When the InTi2N MAX phase(10-10) surface (13.2 Å thick layer) is calculated with DFT (LDA) (remark: doubtful: it includes the strain energy of another functional's geometry), the γ_surf is 2.55 J/m².

When monoclinic CuPbF4 [C2/m, monoclinic] is calculated with DFT (r2SCAN), the total magnetic moment per atom is 0.17 μB/atom.

We ran HSE03 on the tetragonal SnPbSe2(001) surface [P4/nmm, tetragonal] (12.1 Å thick layer) and found that its calculated E_gap is 0.76 eV.

We ran DFT (r2SCAN) on a thin (100)-oriented layer of AlB2P2As (thickness: approx. 9 Å, indexing: ordered cell, substitution: Sb for outermost As) and found that its N(E) within ~0.2 eV of EF is 0.133 states/eV per atom.